At the PBEsol level, In2GaAlS4 in I-4 shows a hole effective mass (harmonic mean over directions) of 0.477 m₀.

According to optB88-vdW, Pb₂Cd₄Se₃Te₃ in Cm (remark: doubtful) has a hole effective mass (harmonic mean over directions) of 0.637 m₀.

According to GAM, C₈H₉NOSe in P-1 (under 1.5 GPa) has a hole effective mass (harmonic mean over directions) of 3.649 m₀.

According to MGGAC, K₂Li₂HfSe₄ in C2/m (remark: doubtful) has a hole effective mass (harmonic mean over directions) of 0.695 m₀.